| compound | symmetry | measured | theory | remark | E_form [eV per atom] |
|---|---|---|---|---|---|
| Rh3Co7 | P3m1 | - | DFT (PBEsol) | - | 0.07 |
| Ti2NbAl8 | Cm | - | DFT (PBEsol) | doubtful: it includes the strain energy of another functional's geometry | -0.36 |
| YSc2Al3N6 | Cm | - | DFT (PBE) | - | -1.33 |
| TaSn2GeO8 | I-42m | - | DFT (PBE) | - | -1.80 |
| Nb₃MoCN₂ | No. 107 | - | DFT (PBEsol) | - | -0.80 |
| B₆N₃Sb₂P | No. 157 | - | r2SCAN+SOC | - | 0.49 |
| ordered In₀.₅Ga₀.₅P₀.₅Sb₀.₅ | No. 160 | - | DFT (PBE) | - | -0.08 |
| ordered InAs₀.₅Sb₀.₅ | No. 31 | - | DFT (PBE) | - | -0.17 |
| Ni₂Cu₅ | No. 12 | - | DFT (r2SCAN) | - | 0.03 |
| calcite calcium carbonate | - | formation enthalpy = -1207.6 kJ/mol (298 K) | DFT-LDA | - | -2.59 |
| ordered Sn₀.₅Ge₀.₂₅Si₀.₂₅ | No. 156 | - | DFT-LDA | doubtful: it includes the strain energy of another functional's geometry | 0.19 |
| Rb₄MoSeS₃ | No. 160 | - | PET-OMat-S (machine-learned potential) | - | -0.87 |
| tribarium silicate | No. 140 | - | SCAN | doubtful: it includes the strain energy of another functional's geometry | -3.23 |
| CsSnICl₂ | No. 123 | - | PET-OMAD-S (machine-learned potential) | - | -1.34 |
| Au₃AgIn | No. 156 | - | PBE+D4 | doubtful: it includes the strain energy of another functional's geometry | -0.01 |
| Ru₃PtO₈ | No. 65 | - | DFT (PBEsol) | - | -1.03 |